Simulation summary

chalcopyrite CdGeP2 (I-42d)
functional: r2SCAN
lowest E_f (antisite pair): 1.60 eV

Fe2Co3Si (Cmmm)
functional: r2SCAN
lowest E_f (antisite pair): -0.18 eV

CuIn3Se5 (P1), elements: metals
functional: r2SCANh
lowest E_f (antisite pair): 0.64 eV

La7Co2In3 (Cmmm)
functional: r2SCAN
lowest E_f (antisite pair): 0.48 eV

La2SnSe5 (Pbam)
functional: r2SCAN+rVV10
lowest E_f (antisite pair): 1.67 eV

Cu3Au5 (P4/mmm)
functional: r2SCAN
lowest E_f (antisite pair): 0.32 eV

Mg3HgTe4 (P-43m)
functional: r2SCAN
lowest E_f (antisite pair): -0.02 eV

chalcopyrite magnesium silicon arsenide (I-42d)
functional: r2SCAN+rVV10
lowest E_f (antisite pair): 1.74 eV